{"compound": "the gas-phase dissociation ScH2(NH2)⁺ (rearranged) → ScH2 + NH2⁺", "method": "ωB97M-V//ωB97X-D3(BJ)", "remark": "not checked against measurements", "dissociation energy (T = 0 K) [eV]": 8.59}
{"compound": "interstitial S atom in the subsurface layers of the Al/Sc-terminated Al₃Sc(111) slab", "system": "energetically most favourable site up to 2.15 Å into the slab, at 1.1 S atoms per square nanometre", "method": "rev-vdW-DF2", "remark": "metastable, as a structure with a displaced host atom lies over 1 eV lower", "smallest of the three sulfur vibration frequencies in the rigid-lattice approximation [cm⁻¹]": 178, "middle of the three vibrational frequencies of S (host atoms fixed) [cm⁻¹]": 232, "largest of the three sulfur vibration frequencies in the rigid-lattice approximation [cm⁻¹]": 400}
{"compound": "otherwise H-covered Si(001)-2×1 with unrebonded SB steps", "system": "reaction SiCl4(g) → SiCl3* + Cl* (dissociative adsorption) at two neighbouring atoms of a step's edge (bare Si and bare Si), 4.73 nm² cell", "method": "HSE06-D3(BJ)//r2SCAN+rVV10", "remark": "not checked against measurements", "E_ads of the unreacted molecule (negative = bound) [eV]": -0.54, "reaction energy relative to the separated reactants [eV]": -2.49}
{"compound": "amorphous Al2O3 with 7.2 OH per nm²", "system": "reaction C3H9Si* + H2 → C3H10Si + H* at a full inhibitor layer of (diethylamino)trimethylsilane (bound by SiMe3(NEt2) + H* → SiC3H9* + C4H11N; 2.7 per nm²), 1.11 nm² cell, gas at 10 Pa", "method": "transition-state theory on r2SCAN+rVV10", "remark": "this method missed its lab check on layers' densities and losses; one patch of a glass that a learned potential made; the slab has a lower form; with estimated vibrations", "log10 of the prefactor of the reaction from the adsorbed state in s⁻¹ at 250 °C": 10.2, "log10(k/s⁻¹) from the adsorbed state at 250 °C": -11.4}
{"compound": "a-Si₃N₄ with 4.3 NH₂/nm² and 4.3 NH/nm²", "system": "reaction [C5H7O2]* + Ru(C6H6)(chd) → [C5H7O2]Ru(C6H6)* + chd (Ru(C6H6)(chd) = (benzene)(1,3-cyclohexadiene)ruthenium) at a full inhibitor layer of acetylacetone (enol) (bound by Hacac + NH2* → C5H7O2* + NH3; 3.4 per nm²), less one molecule per cell,, lateral cell area: 1.16 nm²", "method": "optB88-vdW//r2SCAN+rVV10", "remark": "not checked against measurements; its edge-sharing tetrahedra may be unusually reactive; one patch of a glass that a learned potential made; the slab has a lower form", "E(separated products) − E(separated reactants) [eV]": 1.19}
{"compound": "BaTiO₃ perovskite (2 Ta_Ti + 1 Ba vacancy per 8 f.u.)", "system": "minimum-energy arrangement among those tried, cell and ions relaxed to zero stress, Cm, pseudocubic directions a ≤ b ≤ c, single-domain state, fixed cell, 0 K", "method": "DFT (PBEsol)", "remark": "the same calculation in r2SCAN+rVV10 missed its lab check; the cell is polar, so this may be a frozen ferroelectric's response", "Tr(ε_static)/3": 91.1, "static dielectric constant along a": 107, "b-axis static k value": 107, "ε_c(0)": 59.3}
{"compound": "AlMe2Cl adsorbed on hydroxylated β-Ga2O3(010), with 5.8 terminal OH and 5.8 bridging OH per nm²", "system": "coverage 0.73 × 10¹⁴ cm⁻², molecular state", "method": "r2SCAN+rVV10", "shortest Al-O bond length between adsorbate and surface [Å]": 1.84, "O-H(surf)···Cl hydrogen bond length (shortest, H···Cl) [Å]": 2.27, "largest adsorption-induced change in Al-Cl bond length [Å]": 0.182, "largest adsorption-induced change in Al-C bond length [Å]": 0.013}
{"compound": "HfN", "space_group": "Fm-3m, #225", "system": "Fᵢ migration", "method": "PBEsol on rescaled r2SCAN geometries", "remark": "not checked against measurements", "migration energy for three-dimensional diffusion excluding zero-point energy [eV]": 1.94, "energy barrier to diffusion in 3D with zero-point vibrational energy from r2SCAN [eV]": 1.92}
{"compound": "amorphous 5:1:6 indium-gallium-zinc oxide", "system": "Zn atom (bonded to 4 O at 1.91 to 2.10 Å), quenched, defect-free, sample ID 4", "method": "r2SCAN meta-GGA", "remark": "such values missed their lab check; a learned potential made the glass", "nuclear quadrupole coupling constant C_Q of ⁶⁷Zn [MHz]": -21.8, "asymmetry parameter η of the electric field gradient tensor": 0.60}
{"compound": "the gas-phase dissociative ionization e⁻ + TiCp2Cl2 → TiCpCl2 + Cp⁺ + 2 e⁻", "method": "B2GP-PLYP-D3(BJ)//ωB97X-D3(BJ)", "remark": "not checked against measurements", "thermochemical onset at 0 K [eV]": 11.04}
{"compound": "initially unpassivated aluminum (110) surface with bromine adsorbed to an areal density of 4.4 atoms/nm²", "system": "lateral cell area of 0.90 nm²", "method": "r2SCAN+rVV10", "mean QTAIM (Bader) atomic charge of added Br bonded to 2 Al [e]": -0.82, "average Br–Al distance for added Br with 2 bonded Al neighbours [Å]": 2.517}
{"compound": "hydroxylated (101) surface of α-cristobalite SiO₂, 4.9 OH nm⁻², all single silanols", "system": "reaction Hf-O-H* + LaCp3 → Hf-O-La(C5H5)2* + CpH (next cycle's ligand exchange; following O-H* + HfCl4 → O-HfCl3* + HCl and then O-HfCl3* + H2O → O-HfCl2(OH)* + HCl and then O-HfCl2(OH)* + H2O → O-HfCl(OH)2* + HCl and then O-HfCl(OH)2* + H2O → O-Hf(OH)3* + HCl; the grafted Hf is bonded to one O and one OH of the surface), 1.63 nm² slab cell", "method": "r2SCAN+rVV10", "net Bader charge of the reacting O atom at the saddle point [e]": -1.25, "net Bader charge of the reacting H atom at the saddle point [e]": 0.38, "net Bader charge of the reacting La atom at the saddle point [e]": 1.93}
{"compound": "aqueous hydrolysis of the silicon–nitrogen bond by H2O in silicon nitride modeled as the Si(OH)₃-NH₂ cluster", "system": "associative mechanism, in pure water, 3 extra water molecules treated explicitly", "method": "ωB97M-V/C-PCM//B3LYP-D4", "remark": "this method missed its lab check; the change with temperature is unreliable; ωB97M-V's Si-N barriers are far below those from measured etch rates", "base-10 logarithm of the per-bond Eyring rate (s⁻¹) in neat water at 80 °C": 3.6, "base-10 logarithm of the per-bond Eyring rate (s⁻¹) in neat water at 160 °C": 3.6}
{"compound": "gaseous RuO3", "system": "name: ruthenium trioxide", "method": "ωB97M-V//ωB97X-D3(BJ)", "remark": "not checked against measurements; the double hybrid and the other functionals disagree", "ionization energy (adiabatic) [eV]": 11.12}
{"compound": "Rh(100) with one Rh atom 1.8 Å below the surface replaced by O", "system": "relaxed O position: off-site", "method": "BEEF-vdW on rescaled rev-vdW-DF2 geometries", "remark": "the same calculation in rev-vdW-DF2 missed its lab check on pure metals; metastable, as the impurity lies over 1 eV lower away from the site", "substitution energy ΔE_sub (O reservoir: H₂O gas minus H₂, Rh reservoir: solid Rh) [eV]": 3.70, "energy of segregation from the corresponding site 3.7 Å deep to this site (negative if favorable) [eV]": -0.02}
{"compound": "clean (-111)-oriented monoclinic HfO₂ surface", "system": "surface O atom (bonded to 3 Hf, and to Mo of the adsorbate; 1.2 Å below the adsorbate-free surface's top heavy atom) beside the adsorbed product of the step MoO2Cl2 → MoO2Cl* + Cl*, coverage 0.76 × 10¹⁴ cm⁻²", "method": "HSE06 ΔSCF on r2SCAN+rVV10 geometries", "remark": "its lab check passed, but had no case like this; the product may have lower forms", "E_B(O 1s) (adsorbate-free surface E_vac = 0, calibrated to one experimental line) [eV]": 535.65, "O 1s chemical shift referenced to the substrate's own O 1s line [eV]": 0.17}
{"compound": "reaction CuCl* → Cu* + Cl* on Al-terminated θ-CuAl2(001) precovered with 15.7 Al per nm²", "system": "simulation cell of 1.46 nm² in the surface plane", "method": "harmonic transition-state theory on optB88-vdW//rev-vdW-DF2", "remark": "the same calculation in rev-vdW-DF2 missed its lab check on clean surfaces' barriers; the surface itself rearranges; an adsorbed state may be short-lived; it may split as it lands", "log10 of the forward rate constant in s⁻¹ at 200 °C": 11.7, "log10 of the forward rate constant in s⁻¹ at 300 °C": 11.8, "log10 of the forward rate constant in s⁻¹ at 400 °C": 11.9}
{"compound": "amorphous In-Ga oxide (In:Ga = 1:1)", "system": "O atom (bonded to 3 In and 1 Ga; 2.82 Å from the defect) at an O vacancy holding one H (charge -1; as H on metal; the missing O was bonded to 1 In and 2 Ga; nearest metals Ga at 1.9 Å, Ga at 2.1 Å, In at 2.2 Å, In at 3.5 Å and Ga at 3.7 Å)", "method": "r2SCAN meta-GGA", "remark": "such values missed their lab check; a learned potential made the glass; metals trap two of the electrons, and in HSE06 such forms are almost never as stable as charge +1", "¹⁷O C_Q [MHz]": 2.82, "asymmetry parameter η of the electric field gradient tensor": 0.80}
{"compound": "one sodium atom on an unsupported, defect-free monolayer of 1T-PtSe₂", "system": "at its final position after adsorption", "method": "r2SCAN+rVV10", "remark": "the spin state depends on the k-mesh", "Hirshfeld-partitioned spin magnetization on Na [Bohr magnetons]": 0.05, "net magnetic moment (spin) [Bohr magnetons]": 1}
{"compound": "gas-phase dissociative electron attachment e⁻ + AlMeEt → AlEt + CH3⁻", "method": "B2GP-PLYP-D3(BJ)//ωB97X-D3(BJ)", "remark": "not checked against measurements", "thermochemical onset at 0 K [eV]": 1.94}
{"compound": "MoSi₂", "space_group": "I4/mmm, #139", "system": "vacancy-mediated migration of Li, on the Si sublattice, in a pair with one Si vacancy", "method": "r2SCAN meta-GGA", "remark": "not checked against measurements; may not be converged with the cell's size", "E_b(solute–vacancy), with E_b > 0 for attraction [eV]": -0.66}
{"compound": "W", "space_group": "Im-3m", "system": "Zr on W's site", "method": "RPBE", "remark": "the same calculation in PBEsol missed its lab check", "triply degenerate eigenvalue of the elastic dipole tensor (> 0 for dilatation of the crystal) [eV]": 7.9}
{"compound": "NaCl (211) surface", "space_group": "Fm-3m, #225", "system": "16.0 Å slab with stepped termination, surface cell a = 7.92 Å, b = 9.69 Å, outermost Cl site", "method": "r2SCAN meta-GGA", "partial charge from Bader analysis [e]": -0.88, "shortest Cl-Na interatomic distance [Å]": 2.648}
{"compound": "the gas-phase reaction GaMe2(NH2) → GaMe(NH2) + Me", "method": "ωB97M(2)//PBE0-D3(BJ)", "remark": "not checked against measurements", "bond-breaking enthalpy at 298 K [kJ mol⁻¹]": 325.9}